formula, case, method, remark, "initial-state chemical shift of the Si 2p binding energy with respect to the defect-free host, averaged over 2 atoms located 6.4 Å from the center of the defect [eV]"
zinc-blende SiGe, "Sb–P complex (Sb_Si–P_Ge), an ordered alloy, charge 0", r2SCAN meta-GGA, such values missed their lab check; one k-point can split like atoms by about 0.3 eV, -0.14